Simulation summary

We ran harmonic transition-state theory on rev-vdW-DF2 on the reaction Al(N(CH3)2)2(EtCp)* → Al(N(CH3)2)2* + (EtCp)* on Al/Ir-terminated IrAl(110) (remark: this method missed its lab check on barriers; an adsorbate's ring lies on the surface, and has nearly left its metal) and found that its log10 of the forward rate coefficient in s⁻¹ at 200 °C is 6.7, its log10 of the forward rate coefficient in s⁻¹ at 300 °C is 8.0 and its log10 of the forward rate coefficient in s⁻¹ at 400 °C is 8.9.
We ran DFT-r2SCAN on an In atom (bonded to 5 O; 3.48 Å from the defect) at an O vacancy with one H 2.8 Å away (charge -1; as H on metal; the missing O was bonded to 4 In; the metals nearest to the vacant site are In at 1.8 Å, In at 2.1 Å, In at 2.1 Å, In at 2.6 Å and In at 3.7 Å) in In2O3 in the amorphous state (remark: such values missed their lab check, which had only other elements; a learned potential made the glass; it may ionize in a larger cell; metals trap two of the electrons, and in HSE06 such forms are almost never as stable as charge +1) and found that its C_Q(¹¹⁵In) is -226 MHz and its asymmetry parameter η of the electric field gradient tensor is 0.19.
When near-interfacial Ag_i defect in an a-HfO2/a-InGaZn4O7 stack (3.7 Å into the amorphous InGaZn4O7 from interface 2, bonded to 4 O at charge +5, bonded to 3 O + 3 Zn at charge +1) is calculated with HISS (remark: one site in one model; includes a wider rearrangement of the stack; involves a charge at which the stack's own anions bond to each other; the defect moves or rebonds away from this site; its depth differs with its charge), the trap energy E_T − E_V for the +3/+1 transition, with respect to the a-InGaZn4O7 valence band is 1.53 eV.
When a complex of a F-on-N substitution and an Al-on-Ga substitution (FN–AlGa) in hexagonal GaN (charge +1, spin 1/2, about Cs symmetry, nucleus: N with 4 Ga at 1.94 to 1.95 Å, 1.94 Å from the atom with the most spin, mean of 2 alike) is calculated with DD-PBE0 on HSE06 geometries (remark: this charge is never the stable one), the isotropic part of the nitrogen-14 hyperfine tensor is 18.4 MHz, the axial part b of the ¹⁴N hyperfine interaction (A∥ = a_iso + 2b) is 2.28 MHz and the local spin population from Voronoi analysis is 0.049 electrons.